Simulation summary

* zinc selenide (ZnSe): DFT-PBEsol distance between Se and its 4 nearest Zn neighbours 2.44 Å, Se–Zn bond-stretching stiffness for each of the 4 Zn atoms closest to Se 4.1 eV/Å²